Calculated properties

Task: estimate the r²SCAN+SOC result for Li4UO5 (110) in I4/m (thickness t = 14.2 Å).
Answer: ionization energy 5.35 eV

Task: estimate the vdW-DF2 result for a neutral K vacancy (8-fold site) in K4MnBr6 in R-3c (44-atom cell).
Answer: total spin magnetic moment of the cell 19 μ_B and maximum site-projected spin moment 4.247 μ_B

Q: What does r2SCAN give for Ag_Au in TiAu2Al in Fm-3m (on 1 of 16 sublattice sites)?
A: The energy of substitution is 0.57 eV.

Task: estimate the PBEsol result for Zn_Cu (site 2 of 2) in Cu3VS2Te2 in Cmm2 (on 1 of 12 sublattice sites).
Answer: total spin magnetic moment of the cell 1 μ_B and maximum site-projected spin moment 0.482 μ_B

Q: What does r²SCAN+rVV10 give for Se_O (next to 3 Cd and 1 Zn) in CdZnO2 in R3m (on 1 of 16 sublattice sites)?
A: The energy of substitution is 2.87 eV.

Q: What does r2SCAN give for Zn_Ge in La3Al4Ge2 in C2/m (on 1 of 6 sublattice sites)?
A: The energy of substitution is 0.90 eV.

Q: What does r2SCAN give for neutral V_Al in CaAu8Al4 in C2/m (26-atom host supercell)?
A: The mean radial displacement of the defect's first coordination shell (positive outward) is -0.037 Å and the maximum displacement of a host atom from its unrelaxed position is 0.168 Å.

Task: estimate the PET-MAD-S 1.6+D3(BJ) (machine-learned potential) result for MgCd2STe2 in P3m1.
Answer: bulk modulus K 44 GPa

Q: What does revTPSS give for Cr23C6 in Fm-3m?
A: The density of states N(E) averaged over approximately EF ± 0.4 eV is 0.836 states/eV per atom.

Q: What does HSE06 give for NiSO in P4/nmm?
A: The density of states N(E) averaged over approximately EF ± 0.4 eV is 0.269 states/eV per atom.

Task: estimate the PBE0 result for cobalt tellurite in Pnma (remark: not the ground state).
Answer: computed band gap Eg 4.47 eV

Q: What does BEEF-vdW give for neutral C_i in Ba2TaRuO6 in P4/mmm (30-atom host supercell)?
A: The density of states N(E) averaged over approximately EF ± 0.4 eV is 0.133 states/eV per atom, the spin polarization P close to the Fermi level is -36.00 %, the total spin magnetic moment of the cell is 1 μ_B and the maximum site-projected spin moment is 0.546 μ_B.

Task: estimate the r2SCAN result for Pb substituting for Si (site 5 of 6) in Si3GeSn2 in P3m1 (1 in 18).
Answer: energy of substitution 0.84 eV

Q: What does r2SCAN give for Zr5Si2As in Fmmm?
A: The cell parameter a is 9.851 Å, the lattice parameter b is 9.851 Å and the c lattice constant is 12.61 Å.

Task: estimate the r2SCAN result for the (010) surface of Ga2Al3As5 in Cm (4.0 Å film).
Answer: EA 3.61 eV

Q: What does PBEsol give for Cs3K3H4F2 in C2 (remark: doubtful)?
A: The direction-averaged hole mass mh (harmonic mean) is 1.262 mₑ.

Q: What does PBEsol give for Rb2PdBr4Cl2 in I4/mmm?
A: The E_form is -1.18 eV per atom.

Task: estimate the PBEsol result for Nb10Mo in C2/m.
Answer: bulk modulus K 189 GPa

Task: estimate the PBEsol result for Ag_Pd in Sc4PdNi3 in R-3m (on 1 of 4 sublattice sites).
Answer: density of states N(E) averaged over approximately EF ± 0.4 eV 0.700 states/eV per atom

Q: What does r2SCAN give for Nb_Sc in CaScPt2Ga2 in P-3m1 (on 1 of 6 sublattice sites)?
A: The energy of substitution is 1.66 eV.

Q: What does r2SCAN give for actinium oxychloride (100) in P4/nmm (thickness t = 10.5 Å)?
A: The EA is 1.03 eV.

Q: What does PBEsol give for Y3Ir2Pd in C2/m?
A: The density of states N(E) averaged over approximately EF ± 0.4 eV is 0.453 states/eV per atom.

Task: estimate the HSE12s result for Ba2RuO2Se2 (010) in C2/m (thickness t = 6.0 Å).
Answer: magnetic moment 0.24 Bohr magnetons per atom

Task: estimate the PBEsol result for neutral V_As (site 2 of 2) in In3PAs2 in P21 (24-atom host supercell) (remark: doubtful: the moment doesn't fit the electron count, so bands are partly filled on this k-mesh).
Answer: total spin magnetic moment of the cell 0.632 μ_B and maximum site-projected spin moment 0.078 μ_B